Simulation summary

Rb₂Hg₂ZnSnSb₄ (P2₁2₁2) was studied in HSE, where its calculated VBM–CBM gap equals 0.54 eV. the Ta₅W₄B₂(001) surface (Pmmn) was studied in r²SCAN, where its specific surface energy equals 4.26 J/m².